Calculated properties

ordered Hf0.5Zr0.5As0.5P0.5 (P-6m2, #187) was studied in HSE06, where its lowest optical phonon at the zone centre (negative if imaginary) equals 89.67 cm⁻¹.
Ni7Sb (Fm-3m, #225) was studied in PET-OMat-S (machine-learned potential), where its lowest optical phonon at the zone centre (negative if imaginary) equals 98.39 cm⁻¹.
calcium scandate (Fd-3m, #227) was studied in CAM-B3LYP, where its lowest optical phonon at the zone centre (negative if imaginary) equals 167.0 cm⁻¹.
Within rVV10, V5ReFe4 (P4/mmm, #123) is found to have a lowest optical phonon at the zone centre (negative if imaginary) of 62.07 cm⁻¹.
Within GGA-PBEsol, CsO4Cl (P42/nmc) is found to have a lowest optical phonon at the zone centre (negative if imaginary) of 32.55 cm⁻¹, a mean electronic relative permittivity of 2.226, a long-wavelength refractive index (mean over directions) of 1.492 and a birefringence (extraordinary less ordinary index) of 0.000. In the lab, CsO4Cl (Pnma) shows a refractive index of 1.479 (at 589 nm).
FeCo2Al4 (I4/mmm, #139) was studied in MACE-MPA-0 (machine-learned potential), where its lowest optical phonon at the zone centre (negative if imaginary) equals 88.41 cm⁻¹.
Within MACE-MPA-0 (machine-learned potential), Sr4Mg5La (P4/mmm) is found to have a lowest optical phonon at the zone centre (negative if imaginary) of 38.20 cm⁻¹.
Ba2IrAuCd4 (Amm2, #38) was studied in SevenNet-l3i5 (machine-learned potential), where its lowest optical phonon at the zone centre (negative if imaginary) equals 35.25 cm⁻¹.
YbCd2P2 (P-3m1, #164) was studied in MACE-MPA-0 (machine-learned potential), where its lowest optical phonon at the zone centre (negative if imaginary) equals 83.25 cm⁻¹.
Within r²SCAN+D3(BJ), CBr2Se4 (Pna2_1, #33) (at a pressure of 1.5 GPa) is found to have a lowest optical phonon at the zone centre (negative if imaginary) of 21.13 cm⁻¹.
Zr6C3N2 (C2/m, #12) was studied in MACE-MPA-0 (machine-learned potential), where its lowest optical phonon at the zone centre (negative if imaginary) equals 147.8 cm⁻¹.
ordered Rb1.5K0.5BePb (Pm, #6) was studied in PET-OMAD-S (machine-learned potential), where its lowest optical phonon at the zone centre (negative if imaginary) equals 29.01 cm⁻¹.
NaBrF6 (R-3m, #166) was studied in GGA-PBEsol, where its lowest optical phonon at the zone centre (negative if imaginary) equals -111.9 cm⁻¹, its mean electronic relative permittivity equals 2.318, its long-wavelength refractive index (mean over directions) equals 1.522 and its birefringence (extraordinary less ordinary index) equals -0.016.
BaTi2HfO6 (P4/mmm, #123) was studied in SevenNet-0 (machine-learned potential), where its lowest optical phonon at the zone centre (negative if imaginary) equals -183.7 cm⁻¹.
Within HSE12s, Hf2ZrCrN4 (Pmmm, #47) is found to have a lowest optical phonon at the zone centre (negative if imaginary) of 120.1 cm⁻¹.
Within GGA-PBEsol, CdRhTe (F-43m, #216) is found to have a lowest optical phonon at the zone centre (negative if imaginary) of 123.0 cm⁻¹.
Within MACE-MPA-0 (machine-learned potential), LaHfNO2 (Pmma, #51) is found to have a lowest optical phonon at the zone centre (negative if imaginary) of -222.1 cm⁻¹.
CsCaSbCl6 (P312, #149) was studied in GGA-PBEsol, where its lowest optical phonon at the zone centre (negative if imaginary) equals 27.93 cm⁻¹, its onset of strong absorption (10 per μm) equals 3.565 eV, its reflectance at 589 nm equals 11.09 %, its refractive index at 589 nm equals 1.998, its extinction coefficient at 589 nm equals 0.000 and its refractive index at 193 nm equals 0.944.
Mg2GeO4 (C2/m) was studied in GGA-PBEsol, where its lowest optical phonon at the zone centre (negative if imaginary) equals 104.6 cm⁻¹, its mean electronic relative permittivity equals 3.608, its onset of strong absorption (10 per μm) equals 4.580 eV, its reflectance at 589 nm equals 10.82 %, its refractive index at 589 nm equals 1.980 and its extinction coefficient at 589 nm equals 0.000. As measured, Mg2GeO4 (spinel, Fd-3m) has a refractive index of 1.768 (at 589 nm).
Within MACE-MPA-0 (machine-learned potential), Co3B2 (Imma) is found to have a lowest optical phonon at the zone centre (negative if imaginary) of 109.5 cm⁻¹.
Within GGA-PBEsol, Sc2FeCo3 (R-3m, #166) is found to have a lowest optical phonon at the zone centre (negative if imaginary) of 165.9 cm⁻¹.
Within PET-OMat-S (machine-learned potential), NbPt2 (Fd-3m, #227) is found to have a lowest optical phonon at the zone centre (negative if imaginary) of -77.60 cm⁻¹.
Within PET-OMat-S (machine-learned potential), LaCu3As2 (P-3m1, #164) is found to have a lowest optical phonon at the zone centre (negative if imaginary) of 74.21 cm⁻¹.
Fe2NiPd (P4/mmm, #123) was studied in SevenNet-0 (machine-learned potential), where its lowest optical phonon at the zone centre (negative if imaginary) equals 106.5 cm⁻¹.
Within MACE-MPA-0 (machine-learned potential), ordered In0.25Ga0.75As0.75Sb0.25 (R3m, #160) is found to have a lowest optical phonon at the zone centre (negative if imaginary) of 32.43 cm⁻¹.
Within GGA-PBEsol, Ti2FeF9 (P-3m1) is found to have a lowest optical phonon at the zone centre (negative if imaginary) of 84.87 cm⁻¹.
Within GGA-PBEsol, TaWIrPt5 (Amm2, #38) is found to have a lowest optical phonon at the zone centre (negative if imaginary) of 80.86 cm⁻¹.
C8H18N2O4 (C2/m, #12) (at a pressure of 3 GPa) was studied in rVV10, where its lowest optical phonon at the zone centre (negative if imaginary) equals -98.12 cm⁻¹.
Zr6RuSi2 (P-62m) was studied in HSE06, where its lowest optical phonon at the zone centre (negative if imaginary) equals 92.32 cm⁻¹.
Au8Sn3 (C2/m, #12) was studied in SevenNet-0 (machine-learned potential) (remark: doubtful: it relaxed to a cell whose proportions differ from the given one's by over 8%), where its lowest optical phonon at the zone centre (negative if imaginary) equals 13.15 cm⁻¹.
Within HSE06, TaPt6Sn (P4/mmm, #123) is found to have a lowest optical phonon at the zone centre (negative if imaginary) of 63.53 cm⁻¹.
TaIr (Pnma, #62) was studied in HSE06 (remark: doubtful: it relaxed to a cell whose proportions differ from the given one's by over 8%), where its lowest optical phonon at the zone centre (negative if imaginary) equals 63.50 cm⁻¹.